Computed values

lanthanum aluminum chloride La4AlCl3 (space group Pm-3m, cubic)
functional: r2SCAN+rVV10
D_calc: 5.35 g cm⁻³
energy above the convex hull of competing phases: 36 meV per atom
cohesive energy (E_coh): 4.63 eV per atom
DOS at the Fermi level: 0.67 per eV per atom

LiPdH2 (space group R-3m)
functional: DFT (r2SCAN)
D_calc: 5.68 g cm⁻³
cohesive energy (E_coh): 2.86 eV per atom
DOS at the Fermi level: 0.148 per eV per atom

ScC2O3 (space group C2/m, monoclinic)
functional: r2SCAN+rVV10
D_calc: 2.76 g cm⁻³
energy above the convex hull of competing phases: 313 meV per atom
cohesive energy (E_coh): 6.54 eV per atom

Cs2TeSe2 (space group Cmc21, orthorhombic)
functional: r2SCAN+rVV10
D_calc: 4.76 g cm⁻³
energy above the convex hull of competing phases: -58 meV per atom
cohesive energy (E_coh): 2.93 eV per atom

barium magnesium carbonate (BaMg(CO3)2) (space group R-3m, rhombohedral)
functional: DFT (r2SCAN)
D_calc: 3.86 g cm⁻³
energy above the convex hull of competing phases: 2 meV per atom
cohesive energy (E_coh): 5.93 eV per atom
experiment: BaMg(CO3)2 (norsethite, R32): density = 3.838 g/cm³ (powder, X-ray density)

TaMoS4 (space group R3m)
functional: r2SCAN+rVV10
D_calc: 5.99 g cm⁻³
energy above the convex hull of competing phases: 18 meV per atom
cohesive energy (E_coh): 5.53 eV per atom
DOS at the Fermi level: 0.30 per eV per atom

calcium uranium fluoride CaUF6 (space group Amm2, orthorhombic)
functional: r2SCAN+U
D_calc: 6.49 g cm⁻³

technetium platinum boride Tc4Pt5B (space group R3m, rhombohedral)
functional: DFT (r2SCAN)
D_calc: 16.39 g cm⁻³
energy above the convex hull of competing phases: 136 meV per atom
cohesive energy (E_coh): 6.10 eV per atom
DOS at the Fermi level: 0.95 per eV per atom

B19 RhMo
functional: DFT (r2SCAN)
D_calc: 11.40 g cm⁻³
energy above the convex hull of competing phases: 0 meV per atom
cohesive energy (E_coh): 5.73 eV per atom
DOS at the Fermi level: 0.74 per eV per atom

Mg5TlGa2 intermetallic (space group I4/mcm, tetragonal)
functional: DFT (r2SCAN)
D_calc: 4.54 g cm⁻³
energy above the convex hull of competing phases: 23 meV per atom
cohesive energy (E_coh): 2.15 eV per atom
DOS at the Fermi level: 0.37 per eV per atom

GeICl (space group Pnma, orthorhombic)
functional: DFT (r2SCAN)
D_calc: 4.03 g cm⁻³
energy above the convex hull of competing phases: 69 meV per atom
cohesive energy (E_coh): 2.69 eV per atom

BaGaH5 (space group R32)
functional: DFT (r2SCAN)
D_calc: 3.99 g cm⁻³
energy above the convex hull of competing phases: 12 meV per atom
cohesive energy (E_coh): 2.69 eV per atom